Calculated properties

[r²SCAN] tetragonal B2 Mg1 O4 in I-4: bulk modulus B_0 = 179 GPa
[r²SCAN] hexagonal Fe3 Ga1 Ge2 in P6/mmm: bulk modulus B_0 = 127 GPa
[r²SCAN] cubic Ba2 Bi1 Nb1 O6 in Fm-3m: bulk modulus B_0 = 138 GPa
[r²SCAN] trigonal F6 Li2 Nb1 in P-31m: bulk modulus B_0 = 65 GPa
[r²SCAN] tetragonal Ba1 Br1 Na1 Po1 in P4/nmm: bulk modulus B_0 = 22 GPa
[r²SCAN] tetragonal Co1 Fe4 V1 in P4/mmm: bulk modulus B_0 = 166 GPa
[r²SCAN] tetragonal Al1 Mn1 Si1 in I4mm: bulk modulus B_0 = 174 GPa
[r2SCAN+rVV10] InSn2Sb in Pmmn: bulk modulus B_0 = 43 GPa